According to r²SCAN, NbSn₃ (Imm2) has a mean Bader basin volume (Nb) of 18.2 Å³ and a mean Bader basin volume (Sn) of 25.2 Å³.

According to r²SCAN, K₂HfTe₃O₁₂ (R-3m) has a mean Bader basin volume (K) of 23.6 Å³, a mean Bader basin volume (Hf) of 9.8 Å³, a mean Bader basin volume (Te) of 8.3 Å³ and a mean Bader basin volume (O) of 15.5 Å³.

According to r²SCAN+rVV10, LiGaI₃ (P2₁/m) has a mean Bader basin volume (Li) of 4.3 Å³, a mean Bader basin volume (Ga) of 17.4 Å³ and a mean Bader basin volume (I) of 48.1 Å³.

At the r²SCAN+rVV10 level, C14H20BClFeOSn (P-1) shows a mean Bader basin volume (Cl) of 35.4 Å³.

According to r²SCAN+U, Li₈NpO₆ (R-3) has a mean Bader basin volume (Li) of 3.0 Å³, a mean Bader basin volume (Np) of 16.3 Å³ and a mean Bader basin volume (O) of 17.4 Å³.

According to r²SCAN, Li₄GaF₇ (F-43m) has a mean Bader basin volume (Li) of 2.9 Å³, a mean Bader basin volume (Ga) of 6.6 Å³ and a mean Bader basin volume (F) of 16.0 Å³.

According to r²SCAN, TaCu₄Au₅ (P4/mmm) has a mean Bader basin volume (Ta) of 14.3 Å³, a mean Bader basin volume (Cu) of 11.0 Å³ and a mean Bader basin volume (Au) of 18.5 Å³.

At the r²SCAN+rVV10 level, Ba(C₂H₂O₄)(C₂O₄)·2H₂O (C2/c) shows a mean Bader basin volume (Ba) of 23.2 Å³, a mean Bader basin volume (H) of 1.7 Å³, a mean Bader basin volume (C) of 4.7 Å³ and a mean Bader basin volume (O) of 15.6 Å³.

At the r²SCAN level, La₂Ni₄CuGe₃ (P-4m2) shows a mean Bader basin volume (La) of 20.4 Å³, a mean Bader basin volume (Ni) of 14.7 Å³, a mean Bader basin volume (Cu) of 14.3 Å³ and a mean Bader basin volume (Ge) of 18.1 Å³.

According to r²SCAN, Sr₃Ga₄ (Immm) has a mean Bader basin volume (Sr) of 22.6 Å³ and a mean Bader basin volume (Ga) of 33.5 Å³.

According to r²SCAN+U, MgCo5(P2O7)4 (P-1) has a mean Bader basin volume (Mg) of 4.8 Å³, a mean Bader basin volume (Co) of 9.5 Å³, a mean Bader basin volume (P) of 2.9 Å³ and a mean Bader basin volume (O) of 16.1 Å³.

According to r²SCAN, LaFeGa (C2/m) has a mean Bader basin volume (La) of 24.2 Å³, a mean Bader basin volume (Fe) of 17.4 Å³ and a mean Bader basin volume (Ga) of 23.2 Å³.

According to r²SCAN+rVV10, NaYI₄ (P2/m) has a mean Bader basin volume (Na) of 9.8 Å³, a mean Bader basin volume (Y) of 16.0 Å³ and a mean Bader basin volume (I) of 51.7 Å³.

According to r²SCAN+rVV10, Rb₂Cd₃Cl₈ (C2/m) has a mean Bader basin volume (Rb) of 27.9 Å³, a mean Bader basin volume (Cd) of 16.0 Å³ and a mean Bader basin volume (Cl) of 32.4 Å³.

At the r²SCAN+U+rVV10 level, Cu₃NiBr₈ (C2/m) shows a mean Bader basin volume (Cu) of 11.8 Å³, a mean Bader basin volume (Ni) of 11.2 Å³ and a mean Bader basin volume (Br) of 30.6 Å³.

At the r²SCAN level, BaRhAsO₆ (P312) shows a mean Bader basin volume (Ba) of 25.7 Å³, a mean Bader basin volume (Rh) of 10.5 Å³, a mean Bader basin volume (As) of 6.0 Å³ and a mean Bader basin volume (O) of 14.3 Å³.

According to r²SCAN, Ag₂Au₂In (C2/m) has a mean Bader basin volume (Ag) of 16.9 Å³, a mean Bader basin volume (Au) of 20.2 Å³ and a mean Bader basin volume (In) of 16.6 Å³.

According to r²SCAN+rVV10, C₄H₅BrN₂S (Pca2₁) has a mean Bader basin volume (C) of 9.7 Å³, a mean Bader basin volume (H) of 4.6 Å³, a mean Bader basin volume (N) of 13.7 Å³, a mean Bader basin volume (S) of 34.0 Å³ and a mean Bader basin volume (Br) of 41.6 Å³.

At the r²SCAN level, ScGa2Al6 (C2/m) shows a mean Bader basin volume (Sc) of 11.5 Å³, a mean Bader basin volume (Ga) of 21.0 Å³ and a mean Bader basin volume (Al) of 16.3 Å³.

According to r²SCAN, LiSr3AuO6 (R-3c) has a mean Bader basin volume (Li) of 3.5 Å³, a mean Bader basin volume (Sr) of 16.2 Å³, a mean Bader basin volume (Au) of 11.5 Å³ and a mean Bader basin volume (O) of 14.6 Å³.

According to r²SCAN, TaCu₄Au (F-43m) has a mean Bader basin volume (Ta) of 14.1 Å³, a mean Bader basin volume (Cu) of 11.3 Å³ and a mean Bader basin volume (Au) of 19.1 Å³.

At the r²SCAN level, La2WO6 (Pbca) shows a mean Bader basin volume (La) of 18.4 Å³, a mean Bader basin volume (W) of 9.0 Å³ and a mean Bader basin volume (O) of 14.1 Å³.

At the r²SCAN level, BaAu₃Sn (I4mm) shows a mean Bader basin volume (Ba) of 26.6 Å³, a mean Bader basin volume (Au) of 26.4 Å³ and a mean Bader basin volume (Sn) of 22.4 Å³.

At the r²SCAN+U level, CeCr(AsO₄)₂ (P-3) shows a mean Bader basin volume (Ce) of 18.1 Å³, a mean Bader basin volume (Cr) of 7.6 Å³, a mean Bader basin volume (As) of 7.7 Å³ and a mean Bader basin volume (O) of 14.0 Å³.

According to r²SCAN, BiNbO4 (C2) has a mean Bader basin volume (Bi) of 20.3 Å³, a mean Bader basin volume (Nb) of 9.8 Å³ and a mean Bader basin volume (O) of 15.6 Å³.

According to r²SCAN, Zr₅Bi₂ (C2/c) has a mean Bader basin volume (Zr) of 20.4 Å³ and a mean Bader basin volume (Bi) of 31.3 Å³.

At the r²SCAN level, FeCuGe (P4/nmm) shows a mean Bader basin volume (Fe) of 11.2 Å³, a mean Bader basin volume (Cu) of 12.5 Å³ and a mean Bader basin volume (Ge) of 16.3 Å³.

At the r²SCAN level, Hf2VRu5B2 (P4/mbm) shows a mean Bader basin volume (Hf) of 12.1 Å³, a mean Bader basin volume (V) of 9.5 Å³, a mean Bader basin volume (Ru) of 16.5 Å³ and a mean Bader basin volume (B) of 7.7 Å³.

At the r²SCAN level, KYbSiS4 (P21) shows a mean Bader basin volume (K) of 22.2 Å³, a mean Bader basin volume (Yb) of 14.8 Å³, a mean Bader basin volume (Si) of 5.3 Å³ and a mean Bader basin volume (S) of 32.5 Å³.

According to r²SCAN+U, KNa₂NpO₄ (Fmmm) has a mean Bader basin volume (K) of 17.3 Å³, a mean Bader basin volume (Na) of 8.3 Å³, a mean Bader basin volume (Np) of 16.0 Å³ and a mean Bader basin volume (O) of 16.1 Å³.

At the r²SCAN level, ScHf₂Zn₉ (R-3m) shows a mean Bader basin volume (Sc) of 12.9 Å³, a mean Bader basin volume (Hf) of 16.7 Å³ and a mean Bader basin volume (Zn) of 15.9 Å³.

According to r²SCAN, BaBi4Ti4O15 (I4/mmm) has a mean Bader basin volume (Ba) of 19.7 Å³, a mean Bader basin volume (Bi) of 17.8 Å³, a mean Bader basin volume (Ti) of 6.7 Å³ and a mean Bader basin volume (O) of 12.3 Å³.